First-principles data

Mg$_2$ScMoO$_6$ [C2/m, #12] | AM05 (remark: doubtful: it includes the strain energy of another functional's geometry) | formation energy -2.58 eV/atom
Ba2Ca2LiZn [Amm2] | PET-OMat-S (machine-learned potential) | volume 40.9 Å³/atom
Mo3CoPt2Ni2 [Pmmm] | r2SCAN | magnetic moment 0.32 μB/atom
ZrZnPbAl [Pmmm, #47] | GAM | volume 19.9 Å³/atom